DFT results

InGaZnO4 (amorphous, quench rate = 270 K/ps), In atom (bonded to 7 O at 2.14 to 2.36 Å), defect-free quenched configuration #4 by HSE06 on r2SCAN geometries (remark: such values missed their lab check, which had only other elements; a learned potential made the glass; the sign means little, as η is near 1) => ¹¹⁵In quadrupolar coupling constant C_Q 111 MHz